First-principles data

DFT (PBEsol) predicts that an atomically thin sheet of NbMoS4 (+2% biaxial strain in its plane) has a work function φ of 6.09 eV.
r2SCAN+rVV10 predicts that an atomically thin sheet of ZrSnSe4 (+0.5% biaxial strain in its plane) has a work function φ of 6.23 eV.
PBEsol+D3(BJ) predicts that an atomically thin sheet of AgSbGa2S5 (-1% biaxial strain in its plane) (remark: doubtful) has a work function φ of 3.89 eV.
HSE06 hybrid DFT gives an atomically thin sheet of CrTe2 (remark: doubtful: this k-mesh is coarse for a metal) a work function φ of 5.75 eV.
r2SCAN meta-GGA predicts that an atomically thin sheet of RePtSe2Te2 (remark: doubtful) has a work function φ of 4.32 eV.
optB86b-vdW gives a sheet of NbPtSe2Te2 (remark: doubtful) a work function φ of 4.53 eV.
DFT (PBEsol) predicts that an atomically thin sheet of ordered HfSe0.75Te1.25 has a work function φ of 4.77 eV.
DFT (PBEsol) predicts that an atomically thin sheet of AmOBr (+0.75% biaxial strain in its plane) (remark: doubtful) has a work function φ of 5.32 eV.
HSE06 hybrid DFT predicts that an atomically thin sheet of TaMoS2Se2 (remark: doubtful) has a work function φ of 6.05 eV.
HSE06 hybrid DFT gives an atomically thin sheet of GeSeTe (remark: doubtful: this k-mesh is coarse for a metal) a work function φ of 5.33 eV.
DFT (PBEsol) gives an atomically thin sheet of ordered Sn0.5Ge0.5Bi2Se4 (remark: doubtful) a work function φ of 5.54 eV.
r2SCAN meta-GGA gives an atomically thin sheet of TaS2 (+2.4% uniaxial strain in its plane, at right angles to a shortest lattice vector) a work function φ of 6.07 eV.
DFT (PBEsol) gives an atomically thin sheet of TaSSe (+1% uniaxial strain along a shortest lattice vector) (remark: doubtful) a work function φ of 5.77 eV.
TASK gives an atomically thin sheet of WReSeS3 (+2% uniaxial strain along a shortest lattice vector, other dimensions held) (remark: doubtful) a work function φ of 3.89 eV.
DFT (PBEsol) predicts that an atomically thin sheet of TaPtSe2Te2 (remark: doubtful) has a work function φ of 4.38 eV.
r2SCAN meta-GGA predicts that an atomically thin sheet of FeCoPI (+3% biaxial strain in its plane) (remark: doubtful) has a work function φ of 3.19 eV.